Calculated properties

Calculations on YZrAsS<sub>5</sub> (space group P2<sub>1</sub>/c, no. 14) with r2SCAN+rVV10 yield a calculated lowest direct bandgap of 1.68 eV.

With r2SCAN, we obtain for ScFeGa3 (space group Pm-3m) (remark: the magnetic order is undecided) a magnetic moment per atom of 0.1 μ_B/atom.

With r2SCAN+rVV10, we obtain for Sn<sub>3</sub>Se<sub>7</sub> (space group C2/m, no. 12) a calculated energy gap of 0.0 eV.

Calculations on WNiRu (space group P2<sub>1</sub>/m, no. 11) with r2SCAN yield a V/N of 13 Å³/atom.

Calculations on Co<sub>4</sub>AgZn<sub>5</sub> (space group P4/mmm, no. 123) with PBEsol yield a modulus of rigidity of 49 GPa and an E of 133 GPa.

With r2SCAN, we obtain for Mo<sub>5</sub>Si<sub>2</sub> (space group I4/mmm, no. 139) a V/N of 15 Å³/atom.

With r2SCAN, we obtain for Fe2Ga2Te5 (space group R-3m) a ΔH<sub>f</sub> of -0.2 eV per atom.

With r2SCAN+U, we obtain for Li<sub>3</sub>Cr<sub>4</sub>O<sub>8</sub> (space group P1, no. 1) a ΔH<sub>f</sub> of -2.3 eV per atom.

With r2SCAN, we obtain for TiTa2Co9 (space group P4/mmm) a ΔH<sub>f</sub> of -0.1 eV per atom.

Calculations on a (0001)-oriented Fe<sub>2</sub>Pd<sub>3</sub>CuAl<sub>6</sub> surface (space group P-3m1, no. 164) with r2SCAN yield a surface formation energy of 1.6 J m⁻².

With HSE06, we obtain for SbBr<sub>2</sub>Cl<sub>9</sub> (space group P-1, no. 2) a calculated lowest direct bandgap of 3.03 eV.

Calculations on LiTcO<sub>3</sub> (space group R3c, no. 161) with r2SCAN yield a modulus of rigidity of 98 GPa and an E of 243 GPa.

Calculations on Al<sub>2</sub>S<sub>3</sub> (space group Pnma, no. 62) with r2SCAN yield a modulus of rigidity of 27 GPa and an E of 68 GPa.

Calculations on Y<sub>3</sub>RuSb<sub>4</sub> (space group P4/nmm, no. 129) (NSP calculation) with r2SCAN+rVV10 yield a V/N of 26 Å³/atom.

Calculations on Nb<sub>6</sub>Mn<sub>6</sub>ZnGaSi<sub>4</sub> (space group P3, no. 143) with r2SCAN yield a modulus of rigidity of 99 GPa and an E of 244 GPa.

With r2SCAN, we obtain for CoPd<sub>7</sub>Be<sub>8</sub> (space group Pm-3m, no. 221) a ΔH<sub>f</sub> of -0.5 eV per atom.

Calculations on In<sub>2</sub>SnO<sub>5</sub> (space group Cc, no. 9) (NSP calculation) with r2SCAN yield a V/N of 13 Å³/atom.

Calculations on VMnIn2 (space group P4mm) with r2SCAN yield a D<sub>calc</sub> of 7.40 g/cm^3, a signed distance to the hull of all other phases (positive above) of 137 meV/atom, a cohesive energy E<sub>c</sub> of 3.16 eV per atom and a DOS at E<sub>F</sub> of 0.47 per eV per atom.

With r2SCAN+rVV10, we obtain for Hf<sub>2</sub>MoO<sub>7</sub> (space group P-1, no. 2) a magnetic moment per atom of 0.0 μ_B/atom.

With r2SCAN+U+rVV10, we obtain for MnNbPO2(PO4) (space group P21/c) (remark: the magnetic order is undecided) a magnetic moment per atom of 0.2 μ_B/atom.

With r2SCAN, we obtain for TbIrH<sub>3</sub> (space group Cmcm, no. 63) a V/N of 10 Å³/atom.

With r2SCAN, we obtain for SrNbWO<sub>6</sub> (space group P-1, no. 2) a V/N of 13 Å³/atom.

With r2SCAN+rVV10, we obtain for Y<sub>6</sub>O<sub>6</sub>Te<sub>2</sub>ClF (space group R3m, no. 160) a D<sub>calc</sub> of 5.46 g/cm^3, a signed distance to the hull of all other phases (positive above) of 82 meV/atom and a cohesive energy E<sub>c</sub> of 6.59 eV per atom.

Calculations on the (011) surface of ScSn2SbS6 (space group P21) with r2SCAN+rVV10 yield a surface formation energy of 0.3 J m⁻².